DFT results

According to DFT-PBEsol, Mg at the Σ17 (410)[001] symmetric tilt grain boundary in fcc Cu (1.26 solute atoms/nm²) (remark: the same calculation in r2SCAN missed its lab check) has an impurity segregation energy at its preferred segregation site, relative to its preferred site in bulk copper (negative if bound) of -1.03 eV.